DFT results

bare amorphous HfO2, reaction Hf(NMe2)4 → Hf(NMe2)3* + NMe2* (dissociative adsorption), 1.19 nm² cell; r2SCAN+rVV10 (remark: one patch of a glass that a learned potential made); length of the newly formed Hf–O bond in the product 1.97 Å; length of the newly formed N–Hf bond in the product 2.04 Å
hydroxylated α-cristobalite SiO2(101) with 4.9 single silanols per nm², reaction O-Hf(MeCp)2(OMe)* + H2O + H2O → O-Hf(MeCp)2(OH)* + MeOH + H2O (co-reactant's ligand exchange; following O-H* + Hf(MeCp)2Me(OMe) → O-Hf(MeCp)2(OMe)* + CH4; the grafted Hf is bonded to one O of the surface), 1.63 nm² cell; r2SCAN+rVV10; Hf-O bond length of the newly formed bond in the product 1.96 Å